DFT results

When YCuSe2 (yttrium copper selenide) in R-3m is calculated with r²SCAN, the average volume per atom is 29 A^3/atom.

We ran GFN1-xTB (tight binding) on Ti3TaCN3 in P4/mmm and found that its average volume per atom is 9 A^3/atom.

When TiTa3C2P2 in P3m1 is calculated with HSE03+SOC, the average volume per atom is 13 A^3/atom.

When Sn2BiSbSe5 in R3m is calculated with LDA, the average volume per atom is 27 A^3/atom.

We ran GGA-PBEsol on NbV3C4 (niobium vanadium carbide) in Pmmm and found that its average volume per atom is 9 A^3/atom.

We ran optB88-vdW on AgInZrSe3 (silver indium zirconium selenide) in P21/m and found that its average volume per atom is 26 A^3/atom.

We ran optPBE-vdW on PdPtNi2GeSi in P4mm and found that its average volume per atom is 14 A^3/atom.

When Pb3SnSeTe3 in P4/mmm (under biaxial strain of +2% in the (001) plane) is calculated with r²SCAN, the average volume per atom is 34 A^3/atom.